First-principles data

According to transition-state theory with Eckart tunneling on ωB97M-V//ωB97X-D3(BJ), the gas-phase reaction HfCpCl3 + Si(NH2)(OSiH3)3 → Hf(NHSi(OSiH3)3)Cl3 + CpH (second reactant: a molecular model of an amino group on oxide; surface modeled: silicon oxynitride) (remark: not checked against measurements; another of the model's groups binds in the highest saddle, which may lie too low) has a log10 of the high-pressure-limit rate constant (cm³ molecule⁻¹ s⁻¹) at 100 °C of -29.9, a log10 of the high-pressure-limit rate constant (cm³ molecule⁻¹ s⁻¹) at 200 °C of -27.6, a log10 of the high-pressure-limit rate constant (cm³ molecule⁻¹ s⁻¹) at 300 °C of -26.0 and a log10 of the high-pressure-limit rate constant (cm³ molecule⁻¹ s⁻¹) at 400 °C of -24.8.
At the transition-state theory with Eckart tunneling on ωB97M-V//ωB97X-D3(BJ) level, the gas-phase protolysis Ru(C2H5)Cp(CO)2 + N2H4 → Ru(NH2NH)(C2H5)(CO)2 + CpH (remark: this method missed its lab check on rates; part of the path wasn't followed, so the barrier may be higher) shows a log10 of the high-pressure-limit rate constant (cm³ molecule⁻¹ s⁻¹) at 100 °C of -31.3, a log10 of the high-pressure-limit rate constant (cm³ molecule⁻¹ s⁻¹) at 200 °C of -27.9, a log10 of the high-pressure-limit rate constant (cm³ molecule⁻¹ s⁻¹) at 300 °C of -25.7 and a log10 of the high-pressure-limit rate constant (cm³ molecule⁻¹ s⁻¹) at 400 °C of -24.1.
According to transition-state theory with Eckart tunneling on r2SCAN-D4//ωB97X-D3(BJ), the vapor-phase oxidative addition (OA) step MoCl4 + N2H4 → Mo(NH2)2Cl4 (remark: the same calculation in ωB97M-V missed its lab check on rates; needs a change of spin, so may be far slower; may be far slower at low pressure) has a log₁₀ k∞ at 100 °C (triplet PES, k∞ in cm³ molec⁻¹ s⁻¹) of -15.5, a log₁₀ k∞ at 200 °C (triplet PES, k∞ in cm³ molec⁻¹ s⁻¹) of -15.3, a log₁₀ k∞ at 300 °C (triplet PES, k∞ in cm³ molec⁻¹ s⁻¹) of -15.0 and a log₁₀ k∞ at 400 °C (triplet PES, k∞ in cm³ molec⁻¹ s⁻¹) of -14.8.
According to transition-state theory with Eckart tunneling on CCSD(T)//ωB97X-D3(BJ), the gas-phase oxygen atom transfer reaction Pt(CH3)2 + N2O → PtO(CH3)2 + N2 (remark: the same calculation in ωB97M-V missed its lab check on rates; its basis overbinds saddles with such heavy atoms, so the barrier is probably too low) has a log10 of the high-pressure-limit rate constant (cm³ molecule⁻¹ s⁻¹) at 100 °C of -25.2, a log10 of the high-pressure-limit rate constant (cm³ molecule⁻¹ s⁻¹) at 200 °C of -22.5, a log10 of the high-pressure-limit rate constant (cm³ molecule⁻¹ s⁻¹) at 300 °C of -20.8 and a log10 of the high-pressure-limit rate constant (cm³ molecule⁻¹ s⁻¹) at 400 °C of -19.5.
According to transition-state theory with Eckart tunneling on CCSD(T)//ωB97X-D3(BJ), the abstraction reaction AlF3 + SiCl3 → AlF2 + SiCl3F in the gas phase (remark: this method's rates of abstraction were about tenfold off measurements; a lower saddle may exist) has a log10 of the high-pressure-limit rate constant (cm³ molecule⁻¹ s⁻¹) at 100 °C of -18.6, a log10 of the high-pressure-limit rate constant (cm³ molecule⁻¹ s⁻¹) at 200 °C of -17.7, a log10 of the high-pressure-limit rate constant (cm³ molecule⁻¹ s⁻¹) at 300 °C of -17.2 and a log10 of the high-pressure-limit rate constant (cm³ molecule⁻¹ s⁻¹) at 400 °C of -16.7.
According to transition-state theory with Eckart tunneling on PBE0-D3(BJ)//ωB97X-D3(BJ), the gas-phase addition Nb((CH3)3CN)(N(CH3)2)3 + NH3 → Nb((CH3)3CNH)(N(CH3)2)3(NH2) (remark: not checked against measurements; may be far slower at low pressure) has a log10 of the high-pressure-limit rate constant (cm³ molecule⁻¹ s⁻¹) at 100 °C of -22.8, a log10 of the high-pressure-limit rate constant (cm³ molecule⁻¹ s⁻¹) at 200 °C of -21.0, a log10 of the high-pressure-limit rate constant (cm³ molecule⁻¹ s⁻¹) at 300 °C of -19.6 and a log10 of the high-pressure-limit rate constant (cm³ molecule⁻¹ s⁻¹) at 400 °C of -18.6.
According to transition-state theory with Eckart tunneling on r2SCAN-D4//ωB97X-D3(BJ), the gas-phase ligand exchange Ru(EtCp)(dmpd) + AlH3 → RuH(EtCp) + AlH2(dmpd) (dmpd: 2,4-dimethylpentadienyl) (remark: not checked against measurements; in ωB97M-V at 300 °C it's limited by the products' separation, so only an upper bound; one step's saddle wasn't found in DFT) has a log10 of the high-pressure-limit rate constant (cm³ molecule⁻¹ s⁻¹) at 100 °C of -37.5, a log10 of the high-pressure-limit rate constant (cm³ molecule⁻¹ s⁻¹) at 200 °C of -30.8, a log10 of the high-pressure-limit rate constant (cm³ molecule⁻¹ s⁻¹) at 300 °C of -26.4 and a log10 of the high-pressure-limit rate constant (cm³ molecule⁻¹ s⁻¹) at 400 °C of -23.3.
According to transition-state theory with Eckart tunneling on r2SCAN-D4//ωB97X-D3(BJ), the gas-phase protolysis Ir(acac)(CO)2 + CH3OH → Ir(CH3O)(CO)2 + Hacac (Hacac: acetylacetone (enol), acac: acetylacetonate) (remark: the same calculation in ωB97M-V missed its lab check on rates; in ωB97M-V at 300 °C it's limited by the products' separation, so only an upper bound) has a log10 of the high-pressure-limit rate constant (cm³ molecule⁻¹ s⁻¹) at 100 °C of -26.0, a log10 of the high-pressure-limit rate constant (cm³ molecule⁻¹ s⁻¹) at 200 °C of -22.0, a log10 of the high-pressure-limit rate constant (cm³ molecule⁻¹ s⁻¹) at 300 °C of -19.7 and a log10 of the high-pressure-limit rate constant (cm³ molecule⁻¹ s⁻¹) at 400 °C of -18.6.
At the transition-state theory with Eckart tunneling on r2SCAN-D4//ωB97X-D3(BJ) level, the gas-phase protolysis CoCp(CO)2 + HCOOH → Co(HCOO)(CO)2 + CpH (remark: the same calculation in ωB97M-V missed its lab check on rates; needs a change of spin, so may be far slower) shows a log₁₀ k∞ at 100 °C (triplet PES, k∞ in cm³ molec⁻¹ s⁻¹) of -25.6, a log₁₀ k∞ at 200 °C (triplet PES, k∞ in cm³ molec⁻¹ s⁻¹) of -23.0, a log₁₀ k∞ at 300 °C (triplet PES, k∞ in cm³ molec⁻¹ s⁻¹) of -21.3 and a log₁₀ k∞ at 400 °C (triplet PES, k∞ in cm³ molec⁻¹ s⁻¹) of -20.1.
According to transition-state theory with Eckart tunneling on r2SCAN-D4//ωB97X-D3(BJ), the gas-phase ligand-exchange reaction SiH2Cl2 + Al(CH3)3 → SiH2ClCH3 + Al(CH3)2Cl (remark: not checked against measurements) has a log10 of the high-pressure-limit rate constant (cm³ molecule⁻¹ s⁻¹) at 100 °C of -23.1, a log10 of the high-pressure-limit rate constant (cm³ molecule⁻¹ s⁻¹) at 200 °C of -21.4, a log10 of the high-pressure-limit rate constant (cm³ molecule⁻¹ s⁻¹) at 300 °C of -20.2 and a log10 of the high-pressure-limit rate constant (cm³ molecule⁻¹ s⁻¹) at 400 °C of -19.3.
At the transition-state theory with Eckart tunneling on ωB97M-V//ωB97X-D3(BJ) level, the gas-phase addition Ta((CH3)3CN)(N(CH3)2)3 + SiH4 → TaH(SiH3NC(CH3)3)(N(CH3)2)3 (remark: not checked against measurements; may be far slower at low pressure) shows a log10 of the high-pressure-limit rate constant (cm³ molecule⁻¹ s⁻¹) at 100 °C of -21.1, a log10 of the high-pressure-limit rate constant (cm³ molecule⁻¹ s⁻¹) at 200 °C of -19.6, a log10 of the high-pressure-limit rate constant (cm³ molecule⁻¹ s⁻¹) at 300 °C of -18.6 and a log10 of the high-pressure-limit rate constant (cm³ molecule⁻¹ s⁻¹) at 400 °C of -17.9.
At the transition-state theory with Eckart tunneling on ωB97M-V//ωB97X-D3(BJ) level, the gas-phase reaction WCl5 + HOSiH2OSiH2OH → W(OSiH2OSiH2OH)Cl4 + HCl (path: proton relay through the neighboring OH; second reactant: a molecular model of a pair of neighbouring silanols; surface modeled: silica) (remark: not checked against measurements; the direct proton transfer may be lower; overstated, as the saddle lies below the reactants; strong spin-orbit coupling is left out) shows a log10 of the high-pressure-limit rate constant (cm³ molecule⁻¹ s⁻¹) at 100 °C of -11.5, a log10 of the high-pressure-limit rate constant (cm³ molecule⁻¹ s⁻¹) at 200 °C of -12.6, a log10 of the high-pressure-limit rate constant (cm³ molecule⁻¹ s⁻¹) at 300 °C of -13.3 and a log10 of the high-pressure-limit rate constant (cm³ molecule⁻¹ s⁻¹) at 400 °C of -13.7.
According to transition-state theory with Eckart tunneling on ωB97M-V//ωB97X-D3(BJ) (ωB97X-V for some structures), the gas-phase ligand exchange MoOCl4 + Zn(C2H5)2 → MoO(C2H5)Cl3 + Zn(C2H5)Cl (remark: not checked against measurements; overstated, as the saddle lies below the reactants) has a log10 of the high-pressure-limit rate constant (cm³ molecule⁻¹ s⁻¹) at 100 °C of -13.2, a log10 of the high-pressure-limit rate constant (cm³ molecule⁻¹ s⁻¹) at 200 °C of -13.7, a log10 of the high-pressure-limit rate constant (cm³ molecule⁻¹ s⁻¹) at 300 °C of -13.9 and a log10 of the high-pressure-limit rate constant (cm³ molecule⁻¹ s⁻¹) at 400 °C of -14.1.
According to transition-state theory with Eckart tunneling on PBE0-D3(BJ)//ωB97X-D3(BJ), the gas-phase abstraction Ru(PhEt)(chd) + H → Ru(cyclo[C(CHCH3)CHCHCHCHCH])(chd) + H2 (PhEt: ethylbenzene, chd: 1,3-cyclohexadiene) (remark: not checked against measurements) has a log10 of the high-pressure-limit rate constant (cm³ molecule⁻¹ s⁻¹) at 100 °C of -12.7, a log10 of the high-pressure-limit rate constant (cm³ molecule⁻¹ s⁻¹) at 200 °C of -12.3, a log10 of the high-pressure-limit rate constant (cm³ molecule⁻¹ s⁻¹) at 300 °C of -12.1 and a log10 of the high-pressure-limit rate constant (cm³ molecule⁻¹ s⁻¹) at 400 °C of -11.8.
At the transition-state theory with Eckart tunneling on ωB97M-V//ωB97X-D3(BJ) level, the gas-phase reaction Si(CH3)3(OCH3) + Si(NH2)4 → Si(CH3)3(NHSi(NH2)3) + CH3OH (second reactant: a molecular model of an amino group; surface modeled: silicon nitride) (remark: not checked against measurements) shows a log10 of the high-pressure-limit rate constant (cm³ molecule⁻¹ s⁻¹) at 100 °C of -34.8, a log10 of the high-pressure-limit rate constant (cm³ molecule⁻¹ s⁻¹) at 200 °C of -30.8, a log10 of the high-pressure-limit rate constant (cm³ molecule⁻¹ s⁻¹) at 300 °C of -28.1 and a log10 of the high-pressure-limit rate constant (cm³ molecule⁻¹ s⁻¹) at 400 °C of -26.3.
According to transition-state theory with Eckart tunneling on PBE0-D3(BJ)//ωB97X-D3(BJ), the gas-phase insertion pathway from RhCl(PF3)2 + SiH2 to Rh(SiH2Cl)(PF3)2 (remark: the same calculation in ωB97M-V missed its lab check on rates; in ωB97M-V at 300 °C it's limited by collisions, so only an upper bound; overstated, as the saddle lies below the reactants; may be far slower at low pressure) has a log10 of the high-pressure-limit rate constant (cm³ molecule⁻¹ s⁻¹) at 100 °C of -9.4, a log10 of the high-pressure-limit rate constant (cm³ molecule⁻¹ s⁻¹) at 200 °C of -9.3, a log10 of the high-pressure-limit rate constant (cm³ molecule⁻¹ s⁻¹) at 300 °C of -9.3 and a log10 of the high-pressure-limit rate constant (cm³ molecule⁻¹ s⁻¹) at 400 °C of -9.2.
According to transition-state theory with Eckart tunneling on r2SCAN-D4//ωB97X-D3(BJ), the bimolecular gas-phase abstraction step H + TiCl4 → TiCl3 + HCl (remark: not checked against measurements) has a log10 of the high-pressure-limit rate constant (cm³ molecule⁻¹ s⁻¹) at 100 °C of -10.3, a log10 of the high-pressure-limit rate constant (cm³ molecule⁻¹ s⁻¹) at 200 °C of -10.1, a log10 of the high-pressure-limit rate constant (cm³ molecule⁻¹ s⁻¹) at 300 °C of -10.0 and a log10 of the high-pressure-limit rate constant (cm³ molecule⁻¹ s⁻¹) at 400 °C of -9.9.
According to transition-state theory with Eckart tunneling on CCSD(T)//ωB97X-D3(BJ), the gas-phase insertion pathway from TiBr4 + SiCl2 to Ti(SiBrCl2)Br3 (remark: the same calculation in ωB97M-V missed its lab check on rates; part of the path wasn't followed, so the barrier may be higher; may be far slower at low pressure; its basis overbinds saddles with such heavy atoms, so the barrier is probably too low) has a log10 of the high-pressure-limit rate constant (cm³ molecule⁻¹ s⁻¹) at 100 °C of -18.6, a log10 of the high-pressure-limit rate constant (cm³ molecule⁻¹ s⁻¹) at 200 °C of -17.7, a log10 of the high-pressure-limit rate constant (cm³ molecule⁻¹ s⁻¹) at 300 °C of -17.1 and a log10 of the high-pressure-limit rate constant (cm³ molecule⁻¹ s⁻¹) at 400 °C of -16.6.
At the transition-state theory with Eckart tunneling on ωB97M-V//ωB97X-D3(BJ) level, the gas-phase protolysis Ni(CH2CHCH2)Cp + N2H4 → Ni(CH2CHCH2)(NH2NH) + CpH (remark: this method missed its lab check on rates) shows a log10 of the high-pressure-limit rate constant (cm³ molecule⁻¹ s⁻¹) at 100 °C of -29.9, a log10 of the high-pressure-limit rate constant (cm³ molecule⁻¹ s⁻¹) at 200 °C of -26.6, a log10 of the high-pressure-limit rate constant (cm³ molecule⁻¹ s⁻¹) at 300 °C of -24.4 and a log10 of the high-pressure-limit rate constant (cm³ molecule⁻¹ s⁻¹) at 400 °C of -22.9.
According to transition-state theory with Eckart tunneling on PBE0-D3(BJ)//ωB97X-D3(BJ), the gas-phase protolysis Ru(dmpd)2 + HCl → Ru(dmpd)Cl + Hdmpd (Hdmpd: 2,4-dimethyl-1,3-pentadiene, dmpd: 2,4-dimethylpentadienyl) (remark: the same calculation in ωB97M-V missed its lab check on rates) has a log10 of the high-pressure-limit rate constant (cm³ molecule⁻¹ s⁻¹) at 100 °C of -19.5, a log10 of the high-pressure-limit rate constant (cm³ molecule⁻¹ s⁻¹) at 200 °C of -18.2, a log10 of the high-pressure-limit rate constant (cm³ molecule⁻¹ s⁻¹) at 300 °C of -17.3 and a log10 of the high-pressure-limit rate constant (cm³ molecule⁻¹ s⁻¹) at 400 °C of -16.7.
At the transition-state theory with Eckart tunneling on CCSD(T)//ωB97X-D3(BJ) level, the gas-phase addition WO2Cl2 + SiH2Cl2 → WO(SiH2ClO)Cl3 (remark: not checked against measurements; may be far slower at low pressure; its basis overbinds saddles with such heavy atoms, so the barrier is probably too low) shows a log10 of the high-pressure-limit rate constant (cm³ molecule⁻¹ s⁻¹) at 100 °C of -23.1, a log10 of the high-pressure-limit rate constant (cm³ molecule⁻¹ s⁻¹) at 200 °C of -21.5, a log10 of the high-pressure-limit rate constant (cm³ molecule⁻¹ s⁻¹) at 300 °C of -20.4 and a log10 of the high-pressure-limit rate constant (cm³ molecule⁻¹ s⁻¹) at 400 °C of -19.6.
At the transition-state theory with Eckart tunneling on PBE0-D3(BJ)//ωB97X-D3(BJ) level, the gas-phase oxidative addition Rh(C2H4)2(acac) + H2O → RhH(C2H4)2(acac)(OH) (acac: acetylacetonate) (remark: the same calculation in ωB97M-V missed its lab check on rates; may be far slower at low pressure) shows a log10 of the high-pressure-limit rate constant (cm³ molecule⁻¹ s⁻¹) at 100 °C of -35.2, a log10 of the high-pressure-limit rate constant (cm³ molecule⁻¹ s⁻¹) at 200 °C of -30.6, a log10 of the high-pressure-limit rate constant (cm³ molecule⁻¹ s⁻¹) at 300 °C of -27.6 and a log10 of the high-pressure-limit rate constant (cm³ molecule⁻¹ s⁻¹) at 400 °C of -25.4.
According to transition-state theory with Eckart tunneling on r2SCAN-D4//ωB97X-D3(BJ), the gas-phase reaction MoOCl4 + B(OH)(OSiH3)2 → MoO(OB(OSiH3)2)Cl3 + HCl (second reactant: a molecular model of boron's hydroxyl; surface modeled: silica) (remark: not checked against measurements) has a log10 of the high-pressure-limit rate constant (cm³ molecule⁻¹ s⁻¹) at 100 °C of -18.0, a log10 of the high-pressure-limit rate constant (cm³ molecule⁻¹ s⁻¹) at 200 °C of -17.5, a log10 of the high-pressure-limit rate constant (cm³ molecule⁻¹ s⁻¹) at 300 °C of -17.1 and a log10 of the high-pressure-limit rate constant (cm³ molecule⁻¹ s⁻¹) at 400 °C of -16.8.
At the transition-state theory with Eckart tunneling on ωB97M-V//ωB97X-D3(BJ) level, the gas-phase ligand exchange NbI5 + AlH(CH3)2 → NbHI4 + Al(CH3)2I (remark: not checked against measurements; in ωB97M-V at 300 °C it's limited by collisions, so only an upper bound; overstated, as the saddle lies below the reactants) shows a log10 of the high-pressure-limit rate constant (cm³ molecule⁻¹ s⁻¹) at 100 °C of -9.5, a log10 of the high-pressure-limit rate constant (cm³ molecule⁻¹ s⁻¹) at 200 °C of -9.5, a log10 of the high-pressure-limit rate constant (cm³ molecule⁻¹ s⁻¹) at 300 °C of -9.4 and a log10 of the high-pressure-limit rate constant (cm³ molecule⁻¹ s⁻¹) at 400 °C of -9.4.
According to transition-state theory with Eckart tunneling on r2SCAN-D4//ωB97X-D3(BJ), the gas-phase reaction Hf(CH3O)(MeCp)2(CH3) + cyclo[OSiH2OSiH2] → Hf(OSiH2OSiH2OCH3)(MeCp)2(CH3) (second reactant: a molecular model of a siloxane ring of two Si; surface modeled: silica) (remark: not checked against measurements; in ωB97M-V at 300 °C it's limited by collisions, so only an upper bound; overstated, as the saddle lies below the reactants) has a log10 of the high-pressure-limit rate constant (cm³ molecule⁻¹ s⁻¹) at 100 °C of -9.6, a log10 of the high-pressure-limit rate constant (cm³ molecule⁻¹ s⁻¹) at 200 °C of -9.5, a log10 of the high-pressure-limit rate constant (cm³ molecule⁻¹ s⁻¹) at 300 °C of -9.6 and a log10 of the high-pressure-limit rate constant (cm³ molecule⁻¹ s⁻¹) at 400 °C of -10.2.
At the transition-state theory with Eckart tunneling on r2SCAN-D4//ωB97X-D3(BJ) level, the gas-phase insertion pathway from MoOCl3 + SiCl2 to MoO(SiCl3)Cl2 (remark: the same calculation in ωB97M-V missed its lab check on rates; in ωB97M-V at 300 °C it's limited by collisions, so only an upper bound; overstated, as the saddle lies below the reactants; may be far slower at low pressure) shows a log10 of the high-pressure-limit rate constant (cm³ molecule⁻¹ s⁻¹) at 100 °C of -9.6, a log10 of the high-pressure-limit rate constant (cm³ molecule⁻¹ s⁻¹) at 200 °C of -9.5, a log10 of the high-pressure-limit rate constant (cm³ molecule⁻¹ s⁻¹) at 300 °C of -9.5 and a log10 of the high-pressure-limit rate constant (cm³ molecule⁻¹ s⁻¹) at 400 °C of -9.4.
According to transition-state theory with Eckart tunneling on PBE0-D3(BJ)//ωB97X-D3(BJ), the gas-phase reaction Ru(C2H5)Cp(CO)2 + cyclo[NHSiH2NHSiH2] → Ru(cyclo[NSiH2NHSiH2])Cp(CO)2 + C2H6 (second reactant: a molecular model of a silazane ring of two Si; surface modeled: silicon nitride) (remark: not checked against measurements; a structure keeps a stray imaginary mode) has a log10 of the high-pressure-limit rate constant (cm³ molecule⁻¹ s⁻¹) at 100 °C of -43.1, a log10 of the high-pressure-limit rate constant (cm³ molecule⁻¹ s⁻¹) at 200 °C of -37.3, a log10 of the high-pressure-limit rate constant (cm³ molecule⁻¹ s⁻¹) at 300 °C of -33.5 and a log10 of the high-pressure-limit rate constant (cm³ molecule⁻¹ s⁻¹) at 400 °C of -30.7.
According to transition-state theory with Eckart tunneling on PW6B95-D3(BJ)//ωB97X-D3(BJ), the vapor-phase oxidative addition (OA) step W(CO)5 + CH3CH2I → W(C2H5)I(CO)5 (remark: the same calculation in ωB97M-V missed its lab check on rates; may be far slower at low pressure; backside and radical paths weren't searched) has a log10 of the high-pressure-limit rate constant (cm³ molecule⁻¹ s⁻¹) at 100 °C of -20.2, a log10 of the high-pressure-limit rate constant (cm³ molecule⁻¹ s⁻¹) at 200 °C of -19.1, a log10 of the high-pressure-limit rate constant (cm³ molecule⁻¹ s⁻¹) at 300 °C of -18.3 and a log10 of the high-pressure-limit rate constant (cm³ molecule⁻¹ s⁻¹) at 400 °C of -17.8.
At the transition-state theory with Eckart tunneling on PW6B95-D3(BJ)//ωB97X-D3(BJ) level, the gas-phase protolysis Ru(C2H5)Cp(CO)2 + HI → Ru(C2H5)I(CO)2 + CpH (remark: the same calculation in ωB97M-V missed its lab check on rates) shows a log10 of the high-pressure-limit rate constant (cm³ molecule⁻¹ s⁻¹) at 100 °C of -29.1, a log10 of the high-pressure-limit rate constant (cm³ molecule⁻¹ s⁻¹) at 200 °C of -25.8, a log10 of the high-pressure-limit rate constant (cm³ molecule⁻¹ s⁻¹) at 300 °C of -23.7 and a log10 of the high-pressure-limit rate constant (cm³ molecule⁻¹ s⁻¹) at 400 °C of -22.2.
According to transition-state theory with Eckart tunneling on PW6B95-D3(BJ)//ωB97X-D3(BJ), the gas-phase reaction CH3CH2SH + cyclo[CH2SiH2CH2SiH2] → CH3CH2SSiH2CH2SiH2CH3 (second reactant: a molecular model of a carbosilane ring of two Si; surface modeled: a low-k organosilicate) (remark: not checked against measurements) has a log10 of the high-pressure-limit rate constant (cm³ molecule⁻¹ s⁻¹) at 100 °C of -37.5, a log10 of the high-pressure-limit rate constant (cm³ molecule⁻¹ s⁻¹) at 200 °C of -32.8, a log10 of the high-pressure-limit rate constant (cm³ molecule⁻¹ s⁻¹) at 300 °C of -29.7 and a log10 of the high-pressure-limit rate constant (cm³ molecule⁻¹ s⁻¹) at 400 °C of -27.4.
According to transition-state theory with Eckart tunneling on CCSD(T)//ωB97X-D3(BJ), the gas-phase insertion pathway from Ti(CH3)Cl3 + SiH2 to Ti(SiH2Cl)(CH3)Cl2 (remark: the same calculation in ωB97M-V missed its lab check on rates; in ωB97M-V at 300 °C it's limited by collisions, so only an upper bound; overstated, as the saddle lies below the reactants; may be far slower at low pressure; its basis overbinds saddles with such heavy atoms, so the barrier is probably too low) has a log10 of the high-pressure-limit rate constant (cm³ molecule⁻¹ s⁻¹) at 100 °C of -9.4, a log10 of the high-pressure-limit rate constant (cm³ molecule⁻¹ s⁻¹) at 200 °C of -9.3, a log10 of the high-pressure-limit rate constant (cm³ molecule⁻¹ s⁻¹) at 300 °C of -9.3 and a log10 of the high-pressure-limit rate constant (cm³ molecule⁻¹ s⁻¹) at 400 °C of -9.2.
According to transition-state theory with Eckart tunneling on PBE0-D3(BJ)//ωB97X-D3(BJ), the gas-phase protolysis CoCp2 + N2H4 → Co(NH2NH)Cp + CpH (remark: the same calculation in ωB97M-V missed its lab check on rates) has a log10 of the high-pressure-limit rate constant (cm³ molecule⁻¹ s⁻¹) at 100 °C of -29.3, a log10 of the high-pressure-limit rate constant (cm³ molecule⁻¹ s⁻¹) at 200 °C of -26.1, a log10 of the high-pressure-limit rate constant (cm³ molecule⁻¹ s⁻¹) at 300 °C of -23.9 and a log10 of the high-pressure-limit rate constant (cm³ molecule⁻¹ s⁻¹) at 400 °C of -22.4.